{"compound": "O vacancy with added H near the amorphous Al₂O₃/amorphous In₃GaZn₂O₈ interface", "system": "0.4 Å into the amorphous Al2O3 from interface 2", "method": "r2SCAN", "remark": "one site in one model; shallow levels aren't counted; the passivant doesn't stay bonded at the defect; a nearby site is lower; a lower state of another sort isn't counted; includes a wider rearrangement of the stack; its depth differs with its charge", "stable charge across the gap of amorphous In3GaZn2O8 [e]": 3}